First-principles data

## MnSb₂S₄ [P2₁/m, no. 11]
r2SCAN+rVV10 results
E_form: -0.46 eV atom⁻¹

## Pb₂EuSbO₆ [R3̄, no. 148]
r²SCAN results
E_form: -1.87 eV atom⁻¹

## CsFeSe₂ [C2/c, no. 15]
r2SCAN+rVV10 results
E_form: -0.97 eV atom⁻¹

## RbBaBi [P-62m]
r2SCAN+rVV10 results
E_form: -0.84 eV atom⁻¹

## Rb₂SCl₆ [Fm3̄m, no. 225]
r2SCAN+rVV10 results
E_form: -1.28 eV atom⁻¹

## Zr₃Nb₂Ge₃B [P6₃/mcm, no. 193]
r²SCAN results
E_form: -0.86 eV atom⁻¹

## SbAsTe₂I₂ [Cm, no. 8]
r2SCAN+rVV10 results
E_form: -0.19 eV atom⁻¹

## Mn5Co3Sb4 [R3m]
r²SCAN results
E_form: -0.16 eV atom⁻¹

## Ba2NdBiO6 [P21/c]
r²SCAN results
E_form: -2.59 eV atom⁻¹

## CuNiO₂ [C2/m, no. 12]
r2SCAN+U results
E_form: -0.98 eV atom⁻¹

## TlP₆Cl [P1, no. 1]
r²SCAN results
E_form: -0.25 eV atom⁻¹

## NaTlTe₂ [I4/m, no. 87]
r2SCAN+rVV10 results
E_form: -0.53 eV atom⁻¹

## Zr₅Os₄Cu [P4/nmm, no. 129]
r²SCAN results
E_form: -0.53 eV atom⁻¹

## Mn₂TiO₆ [P1, no. 1]
r2SCAN+rVV10 results
E_form: -2.44 eV atom⁻¹

## KCdSb [P6₃/mmc, no. 194]
r2SCAN+rVV10 results
E_form: -0.49 eV atom⁻¹

## Ba₂Mo₅O₆N₃ [P4̄m2, no. 115]
r²SCAN results
E_form: -1.81 eV atom⁻¹

## orthoferrite ytterbium ferrite [Pnma, no. 62]
r2SCAN+U results
E_form: -2.63 eV atom⁻¹

## NbSeBr [R3m, no. 160]
r²SCAN results
E_form: -1.10 eV atom⁻¹

## Ta₄NiSe [P4/nmm, no. 129]
r2SCAN+rVV10 results
E_form: -0.32 eV atom⁻¹

## BaRhPdAs₂ [I4/mmm, no. 139]
r²SCAN results
E_form: -0.89 eV atom⁻¹

## Ba2FeRuO6 [P63mc]
r²SCAN results
E_form: -2.20 eV atom⁻¹

## ThFeNi2Pt2 [Cmmm]
PBE results
E_form: -0.64 eV atom⁻¹

## MnFeTe₂ [P4̄m2, no. 115]
r²SCAN results
E_form: -0.32 eV atom⁻¹

## MgIn₂SnSb₄ [I4̄2m, no. 121]
r²SCAN results
E_form: -0.23 eV atom⁻¹

## SrMgGeSe₄ [Ama2, no. 40]
PBE results
E_form: -1.08 eV atom⁻¹

## Hf2RhCu [Fm-3m]
r²SCAN results
E_form: -0.49 eV atom⁻¹

## PH₅Cl₄ [Cm, no. 8]
r2SCAN+rVV10 results
E_form: -0.53 eV atom⁻¹

## LaWC [P4/nmm, no. 129]
PBE results
E_form: 0.19 eV atom⁻¹

## V₆O₇ [Fm3̄m, no. 225]
r²SCAN results
E_form: -2.37 eV atom⁻¹

## Mn₂FeCl₆ [Pnnm, no. 58]
HSE06+D3 results
E_form: -1.64 eV atom⁻¹

## α-rubidium tetrafluoroaluminate [P4/mbm, no. 127]
PBE results
E_form: -3.33 eV atom⁻¹

## BaCo₂Ga₉ [P6/mmm, no. 191]
r²SCAN results
E_form: -0.34 eV atom⁻¹